Simulation summary

W(110) (clean surface), surface W atom (bonded to 10 W, and to Cl and Ti of the adsorbate; 0.1 Å above the adsorbate-free surface's top heavy atom; one of 2 alike) beside the adsorbed product of the step TiCl2* → TiCl* + Cl* (earlier: TiCl4 dissociates at its bond to Cl, then the fragment gives Cl to the face), surface coverage 0.88 nm⁻² by r2SCAN ΔSCF on r2SCAN+rVV10 geometries (remark: its lab check passed, but had no case like this; the product may have lower forms) → W 4f7/2 binding energy (referenced to the Fermi level, calibrated to one measured line) 31.30 eV, W 4f7/2 CLS relative to the substrate component -0.09 eV, initial-state contribution to the W 4f7/2 core-level shift relative to the substrate peak 0.03 eV, W 4f7/2 core-level shift from the substrate line (final-state part only) -0.12 eV